{"formula": "InGaZnO4 in a low-density amorphous state at 5.24 g/cm³", "case": "Ga atom (bonded to 5 O at 1.88 to 1.96 Å), defect-free, quenched sample 2", "xc": "HSE06 on r²SCAN geometries", "remark": "such values missed their lab check; a learned potential made the glass", "nuclear quadrupole coupling constant C_Q of ⁷¹Ga [MHz]": 14.1}
{"formula": "amorphous 1:3:2 indium-gallium-zinc oxide", "case": "Ga atom (bonded to 4 O; 2.10 Å from the defect) at an O vacancy (charge +2; the missing O was bonded to 2 In, 1 Ga and 1 Zn; nearest metals Ga at 2.1 Å, In at 2.3 Å, Zn at 2.5 Å, In at 2.7 Å and Ga at 3.6 Å)", "xc": "HSE06 on r²SCAN geometries", "remark": "such values missed their lab check; a learned potential made the glass; includes a lasting rearrangement of the glass", "nuclear quadrupole coupling constant C_Q of ⁷¹Ga [MHz]": 21.8}
{"formula": "am-Ga2O3", "case": "Ga atom (bonded to 5 O at 1.86 to 2.24 Å), defect-free, quenched sample 2", "xc": "r²SCAN", "remark": "such values missed their lab check; a learned potential made the glass", "nuclear quadrupole coupling constant C_Q of ⁷¹Ga [MHz]": 10.3, "asymmetry parameter η of the electric field gradient tensor": 0.58}
{"formula": "Ga-Zn-O in the amorphous phase (Ga:Zn at. ratio 5:1)", "case": "Ga atom (bonded to 4 O and 1 H; to 4 O without the defect; 2.04 Å from the defect) at interstitial H (charge -1; as H on metal; nearest metals Ga at 1.5 Å, Ga at 2.0 Å, Ga at 3.2 Å, Zn at 3.3 Å and Ga at 3.6 Å)", "xc": "HSE06 on r²SCAN geometries", "remark": "such values missed their lab check; a learned potential made the glass; usually not the lowest form at this charge; includes a lasting rearrangement of the glass", "nuclear quadrupole coupling constant C_Q of ⁷¹Ga [MHz]": -20.4}
{"formula": "amorphous In-Ga-Zn oxide (In:Ga:Zn = 1:2:1)", "case": "Ga atom (bonded to 5 O; 3.09 Å from the defect) at an O vacancy holding one H (charge +1; as H on metal; the missing O was bonded to 1 In, 1 Ga and 1 Zn; nearest metals Ga at 1.8 Å, In at 2.1 Å, Zn at 2.5 Å, Ga at 2.8 Å and Zn at 3.4 Å)", "xc": "LAK on r²SCAN geometries", "remark": "such values missed their lab check; a learned potential made the glass", "nuclear quadrupole coupling constant C_Q of ⁷¹Ga [MHz]": 8.3}
{"formula": "amorphous In-Ga oxide (In:Ga = 1:1)", "case": "Ga atom (bonded to 5 O at 1.84 to 2.10 Å), defect-free, quenched sample 2", "xc": "HSE06 on r²SCAN geometries", "remark": "such values missed their lab check; a learned potential made the glass; the sign means little, as η is near 1", "nuclear quadrupole coupling constant C_Q of ⁷¹Ga [MHz]": -16.6}
{"formula": "amorphous 2:2:1 indium-gallium-zinc oxide", "case": "Ga atom (bonded to 4 O; 3.01 Å from the defect) at interstitial H (charge -1; as H on metal; nearest metals In at 1.9 Å, In at 2.0 Å, Ga at 2.8 Å, Ga at 3.0 Å and In at 3.3 Å)", "xc": "LAK on r²SCAN geometries", "remark": "such values missed their lab check; a learned potential made the glass; usually not the lowest form at this charge", "nuclear quadrupole coupling constant C_Q of ⁷¹Ga [MHz]": 14.2}
{"formula": "amorphous In-Ga-Zn oxide (In:Ga:Zn = 2:3:1)", "case": "Ga atom (bonded to 5 O; to 4 O without the defect; 3.61 Å from the defect) at interstitial H (charge +1; as a hydroxyl; nearest metals Ga at 2.4 Å, Ga at 2.5 Å, Ga at 2.8 Å, Ga at 2.8 Å and In at 3.2 Å)", "xc": "LAK on r²SCAN geometries", "remark": "such values missed their lab check; a learned potential made the glass", "nuclear quadrupole coupling constant C_Q of ⁷¹Ga [MHz]": -23.7}